1. isolated Au_ad on Cu(100) (biaxial tension, ε = 1.5%): GGA-PBEsol (remark: the same calculation in r2SCAN+rVV10 missed its lab check on metal adatoms) adsorption energy relative to the free atom (negative = bound) -3.681 eV
2. a single W adatom on Ta(110) with Ni in a quarter of its top layer: r²SCAN+rVV10 (remark: this method missed its lab check on metal adatoms; the adatom is metastable, as it's lower once it enters or rearranges the surface; the slab's magnetism may be an artefact; the added element's arrangement is assumed) adsorption energy relative to the free atom (negative = bound) -6.612 eV
3. individual platinum atom adsorbed on the (110) surface of molybdenum under an equibiaxial compressive strain of 1.5%: r²SCAN+rVV10 (remark: this method missed its lab check on metal adatoms) adsorption energy relative to the free atom (negative = bound) -6.667 eV
4. lone Co adatom on the Sn-alloyed Al(111) surface, with Sn in 25% of top-layer sites: GGA-PBEsol (remark: the same calculation in r2SCAN+rVV10 missed its lab check on metal adatoms; the adatom is metastable, as it's lower once it enters or rearranges the surface; functionals disagree on its spin; the added element's arrangement is assumed) adsorption energy relative to the free atom (negative = bound) -4.764 eV
5. one adsorbed Pb atom on an Rh(111) substrate: RPBE (remark: the same calculation in r2SCAN+rVV10 missed its lab check on metal adatoms) adsorption energy relative to the free atom (negative = bound) -3.745 eV
6. single Al adatom on a MoTe₂ monolayer: r²SCAN+rVV10 (remark: this method missed its lab check on metal adatoms) adsorption energy relative to the free atom (negative = bound) -1.440 eV
7. a single Zr adatom on Pt(100): r²SCAN+rVV10 (remark: this method missed its lab check on metal adatoms) adsorption energy relative to the free atom (negative = bound) -9.258 eV
8. one adsorbed Au atom on an Ag(110) substrate: r²SCAN+rVV10 (remark: this method missed its lab check on metal adatoms) adsorption energy relative to the free atom (negative = bound) -3.724 eV
9. single Ge adatom on a WSe₂ monolayer: r²SCAN+rVV10 (remark: not checked against measurements) adsorption energy relative to the free atom (negative = bound) -1.102 eV
10. lone Co adatom on the Pd-alloyed Ru(0001) surface, with Pd in 25% of top-layer sites: RPBE (remark: the same calculation in r2SCAN+rVV10 missed its lab check on metal adatoms; the added element's arrangement is assumed) adsorption energy relative to the free atom (negative = bound) -3.592 eV
11. single Hf atom adsorbed on clean RuAl(110): r²SCAN+rVV10 (remark: this method missed its lab check on metal adatoms; the slab's magnetism may be an artefact) adsorption energy relative to the free atom (negative = bound) -7.156 eV
12. isolated Pt_ad on W(110) (biaxial tension, ε = 1.5%): GGA-PBEsol (remark: the same calculation in r2SCAN+rVV10 missed its lab check on metal adatoms) adsorption energy relative to the free atom (negative = bound) -7.195 eV